DFT results

compound, space group, case, method, remark, calculated Eg [eV]
Cr₅Se₆Ti, P3̄1m, -, HSE06, doubtful, 0.00
ZrSiC2, P3m1, +1.2% biaxial strain in the (0001) plane, AM05, -, 0.97
BaFScTe₂, P4/mmm, -, r²SCAN0+SOC, -, 1.72
YMnPb, P63/mmc, on the lattice of ScMnPb, HISS, -, 0.00
Ru₂TaW₃, Cmmm, -, HISS, -, 0.00
N₃TiVZr, Imm2, -, AM05, -, 0.00
CrF₆Hg, R3̄, -, HSE06, -, 3.12
Mg4SSe2Te, R3m, -, HSE06, -, 2.34